RaAs (#189) | r²SCAN+rVV10 | volume: 39 Å³ per atom
BaCrRuP2 (#119), 99Ru Mössbauer parameters | r²SCAN | chemical isomer shift of Ru relative to ruthenium metal: -0.34 mm/s | quadrupolar coupling constant at the Ru nucleus: 0.25 mm/s | principal component of the electric field gradient at the ruthenium site: 3.27 ×10²¹ V/m² | ruthenium electric field gradient (EFG) asymmetry parameter: 0.00
Rb2KRuO4 (#5) | r²SCAN | abs(CQ) for Ru: 22.1 MHz | maximum ruthenium nuclear quadrupole resonance (NQR) frequency: 5.90 MHz
TiCu5 (#65) | r²SCAN | average net Bader charge per Ti atom: 1.44 e | average net Bader charge per Cu atom: -0.29 e
CaZn4 (I4/mmm) | r²SCAN | spectral width of the indefinite-permittivity range: 0.00 eV | mean ε2 over 800–2500 nm (interband only, no Drude term): 42
Cu6AuGe (#187) | r²SCAN | calculated energy gap: 0.0 eV
CrRu2 (#12) | r²SCAN | magnetization M: 0.0 μ_B/atom
AlSe (C2/m) | r²SCAN+rVV10 | electron effective mass: 0.96 mₑ
Tl3La2CeS6 (#12) | HSE | calculated energy gap: 2.6 eV
Sr3YIn4 (P4/mmm) | r²SCAN (remark: metallic, and in good metals electrons carry most of the heat) | B/G ratio: 1.82 | longitudinal wave speed cL: 3.43 km s⁻¹ | transverse acoustic velocity: 1.93 km s⁻¹ | Debye-averaged speed of sound: 2.15 km s⁻¹ | Debye temp.: 202 K | minimum lattice contribution to the thermal conductivity: 0.41 W m⁻¹ K⁻¹
C18H16N2S2 (#2) | r²SCAN+rVV10 | formation energy from the elements: 0.0 eV per atom
Pb2La4I3 (#164) | r²SCAN+rVV10 | formation energy from the elements: -1.3 eV per atom